[r2SCAN+D3(BJ)] ZrSe2 (space group P63mc), sheet, 2 layers: hole mass (harmonic mean over directions) = 0.203 m_e
[PET-OMat-S (machine-learned potential)] Al1 Ba2 In7 Ir2 (space group P2/m): bulk modulus = 49 GPa
[r2SCAN+rVV10] SnGeS3 (space group P21/c), sheet, 1 layer: mean distance to the nearest neighbour = 2.289 Å, height between the outermost atoms = 7.309 Å, lattice constant a = 6.797 Å, lattice constant b = 10.43 Å
[r2SCAN+D3(BJ)-ATM] Ca2 Cd1 I6 (space group P-31m), neutral Ca interstitial (Ca_i), 27-atom supercell (remark: doubtful: the moment doesn't fit the electron count, so bands are partly filled on this k-mesh): net spin moment of the cell = 1.25 μB, largest spin moment on one atom = 0.186 μB
[hybrid DFT (HSE06)] B1 Ru1(110) (space group I4_1md), 7.0-Å-thick slab: theoretical band gap = 0.00 eV
[DFT (r2SCAN)] Sc2In3Ga3N8 (space group Cm), neutral In vacancy (site 2 of 3), 32-atom cell: net spin moment of the cell = 3 μB, largest spin moment on one atom = 0.710 μB
[PET-MAD-S 1.6 (machine-learned potential)] Ba3 Mg1 Se8 Y3 (space group R-3m), Te substitutional on Se (TeSe) (6-fold site), 1-in-16 replacement: substitution energy = 1.10 eV
[DFT (PBEsol)] hexagonal La2O3 (space group P-3m1), (10-11) surface, 11.8 Å film: electron affinity = 1.12 eV; vs experimental value: La2O3 (P-3m1): electron affinity = 1.9 eV
[hybrid DFT (HSE06)] Ca1 Hf1 O3 (space group Imma), neutral Hf vacancy defect (VHf), 30-atom simulation cell, with respect to the elemental phases (remark: doubtful: it includes the strain energy of another functional's geometry): formation energy = 19.16 eV
[r2SCANh] F16 Rb6 S2 Zr3 (space group P1), middle dopant–dopant configuration: theoretical widest gap near the Fermi level = 3.780 eV, theoretical gap between filled and empty levels = 3.780 eV
[r2SCANh] Ba1 Br5 Cs1 Li2 (space group P4/mmm), La substitutional on Ba (LaBa), 1-in-4 replacement: theoretical widest gap near the Fermi level = 4.318 eV, net spin moment of the cell = 1 μB, largest spin moment on one atom = 0.406 μB
[DFT (r2SCAN)] Cd3 Te5 Zn2 (space group Cm): formation energy = -0.56 eV per atom
[DFT (PBEsol)] Bi4 Ti1(001) (space group C2/c), 4.5-Å-thick slab: work function = 3.94 eV
[HSE12] Sc1 Zr8 (space group P6/mmm): theoretical band gap = 0.00 eV
[optB88-vdW] Al6 La2 Pd1, (10-10) film, ~10 Å thick, indexed on the ordered crystal's axes, outermost Al replaced by In: density of states within about 0.2 eV of the Fermi level = 0.485 states/eV per atom
[DFT (r2SCAN)] Al8 Cu1 Pt2 Ru1 (space group P422), Co substitutional on Pt (CoPt) (next to 8 Al and 2 Cu), 1-in-8 replacement: lattice constant a = 5.990 Å, lattice constant c = 5.460 Å, mean distance from the doped site to its 10 nearest neighbours = 2.530 Å, change in volume per atom = 3.618 %